1. Pd13Mg3 (Amm2): DFT-r2SCAN states at the Fermi level per eV per atom of its element (Pd 4d) 0.95
2. CsK2AgS2 (Pnnm): r2SCAN+rVV10 field gradient Vzz (Cs) 5.35 ×10²¹ V/m², field gradient's asymmetry (Cs) 0.08, quadrupole coupling size (Cs) 0.444 MHz, highest NQR line (Cs) 0.095 MHz, field gradient Vzz (K) -1.04 ×10²¹ V/m², field gradient's asymmetry (K) 0.47
3. Sr2Cu4SnGe3 (P-4m2): DFT-r2SCAN volume 19.3 Å³/atom
4. Y5CoRh4 (P4/mmm): DFT-r2SCAN energy of formation -0.72 eV/atom